crystal  system  functional  remark  ETS relative to the separated reactants [eV]
a-HfO2 surface covered with fluorine at 6.7 atoms/nm²  reaction Mo(CO)6 → Mo(CO)5* + CO, 1.19 nm² supercell  rev-vdW-DF2//r2SCAN+rVV10  r2SCAN+rVV10 missed its lab check on barriers; one patch of a glass that a learned potential made; the slab has a lower form  0.74